One CH4 molecule in densified amorphous SiO2 (at one cell's bottleneck, in a ring of 10 Si and 10 O atoms, centred 2.04 Å from the nearest atom of the undisturbed glass, closest contact H to O 2.18 Å, at the transition state) was studied in r2SCAN+rVV10 (remark: the glass is a bond-switching model), where its QTAIM charge of the molecule equals 0.01 e, its greatest distance between bonded atoms of the molecule equals 1.084 angstrom, its largest single-atom displacement of the glass network equals 0.57 angstrom and its strain energy of the glass network equals 1.02 eV.